rhombohedral NiAu (10-10) (space group R-3m, rhombohedral) (t_film = 4.1 Å) was studied in MACE-MPA-0 (machine-learned potential), where its surface energy equals 1.1 J/m^2.

Within GGA-PBEsol, NiAs-type TiS (10-10) (t_film = 11.0 Å) (remark: doubtful: it includes the strain energy of another functional's geometry) is found to have a surface energy of 1.3 J/m^2.

orthorhombic Pb2TeSe (110) (space group Pmc21, orthorhombic) (t_film = 9.6 Å) was studied in PET-OMat-S (machine-learned potential), where its surface energy equals 0.2 J/m^2.

Within r2SCAN+rVV10, hexagonal MoRuP (10-10) (space group P-62m, hexagonal) (t_film = 21.0 Å) (remark: doubtful: it includes the strain energy of another functional's geometry) is found to have a surface energy of 3.0 J/m^2.